Simulation summary

compound, symmetry, theory, volume per atom [A^3/atom]
BeNi7Al16O32, Cm, r²SCAN+U, 9.3
CdSb₂, I4₁22, r²SCAN+rVV10, 31.5
Ba₂PbOsO₆, C2/m, DFT-r2SCAN, 15.9
Cu3InSb2, Cmcm, r²SCAN+rVV10, 18.6
Ba₂O, P4/nmm, DFT-r2SCAN, 41.7
LiNb₂Se₄, P3̄m1, DFT-r2SCAN, 20.3
indium gallium zinc oxide, R3m, r²SCAN+rVV10, 11.6
TbInGe₂O₇, C2, DFT-r2SCAN, 13.4
Ta3SiTe6, Pnma, DFT-r2SCAN, 27.2
HfCuGe, Pnma, DFT-r2SCAN, 15.7
AuIn₃₂As₇P₂₄, Cmm2, r²SCAN+rVV10, 26.1
Pt₁₂Si₅, P4/n, DFT-r2SCAN, 14.8